rev-vdW-DF2 run on Ru(tmm)(CO) adsorbed on Ru(10-11), tmm: trimethylenemethane finished: shortest adsorbate-surface Ru-Ru bond length = 2.44 Å, shortest C-Ru distance (adsorbate C, surface Ru) = 2.12 Å, largest C-C bond length inside the adsorbate = 1.47 Å, length of the longest Ru-C bond within the adsorbed species = 2.08 Å, d(C–O) in the adsorbate = 1.22 Å